Computed values

* tetragonal GaAgLa6 in I4/mmm: PET-OMat-S (machine-learned potential) Voigt–Reuss–Hill shear modulus 17.27 GPa, E_VRH 43.69 GPa, elastic stiffness constant C11 55.75 GPa, elastic stiffness constant C12 18.30 GPa, elastic stiffness constant C13 25.19 GPa, elastic stiffness constant C33 34.73 GPa
* tetragonal ordered LiBr0.5I0.5(1 1 0) in I-42d, thickness t = 8.6 Å: SevenNet-l3i5 (machine-learned potential) surface energy per unit area 0.14 J m-2
* Ca3TaN3 in Cmcm, neutral Ca vacancy (4-fold site), 28-atom cell, from the pure elements: LDA (remark: doubtful: it includes the strain energy of another functional's geometry) E_f 4.65 eV
* monoclinic CuSeO4 in C2/c, neutral He at an interstitial site, simulation box of 36 atoms: HSE06 theoretical largest energy gap near the Fermi level 3.887 eV, theoretical E_LUMO − E_HOMO 3.887 eV, net μ_spin per cell 6 Bohr magnetons, maximum site-projected spin moment 0.771 Bohr magnetons
* wurtz-stannite CdAg2SiS4, Nb-for-Cd substitution, on 1 of 4 sublattice sites: BEEF-vdW (remark: doubtful: it includes the strain energy of another functional's geometry) substitutional energy 1.83 eV
* monoclinic MoRb2O2S2 in C2/c, vanadium-for-Mo substitution, on 1 of 4 sublattice sites: PBEsol net μ_spin per cell 1 Bohr magnetons, maximum site-projected spin moment 0.287 Bohr magnetons
* monoclinic ordered W0.6Mo0.4S2 in Cm, sheet, layer number N = 1: HISS theoretical minimum direct energy gap 2.262 eV
* monoclinic Ga2InAs2Sb(0 1 0) in Cm, thickness t = 10.5 Å: WC conduction band minimum below the vacuum level 3.99 eV
* monoclinic ordered CdS0.4Se0.6 in Cm, Al-for-Cd substitution (site 4 of 5), on 1 of 15 sublattice sites: PBE0 theoretical largest energy gap near the Fermi level 1.274 eV, theoretical E_LUMO − E_HOMO 0.000 eV
* monoclinic Ga3In4P3As4 in Cm, Sn-for-In substitution (next to 3 As and 1 P), on 1 of 12 sublattice sites: HSE06 (remark: doubtful) substitutional energy 1.27 eV
* orthorhombic PdPt3W2 in Pmm2, neutral O at an interstitial site, 36-atom supercell, referenced to the pure elements: PBEsol E_f 1.12 eV
* beta-Mn-type Al2Mo3C, W-for-Mo substitution, on 1 of 12 sublattice sites: r²SCAN substitutional energy 0.29 eV